Simulation summary

free-standing rock-salt (Fm-3m) GaN(110) slab with 10 cation layers, 2×2 supercell, 5 H2O adsorbed on each surface per 50 Å² cell; r2SCAN+rVV10 (remark: not checked against measurements); mean metal–ligand bond length of surface NH species attached to 3 metal centres 1.94 Å; average Bader charge of surface NH bonded to 3 cations -1.09 e; ⟨M–NH2⟩ bond length for surface NH2 on 1 metal center 1.90 Å; average Bader charge of surface NH2 bonded to 1 cation -0.59 e; mean metal–ligand bond length of surface NH2 species attached to 2 metal centres 1.98 Å; average Bader charge of surface NH2 bonded to 2 cations -0.53 e